Computed values

r2SCAN predicts that ZrTiSi2O8 [I-4m2] (remark: doubtful: it includes the strain energy of another functional's geometry) has a formation energy of -3.26 eV per atom.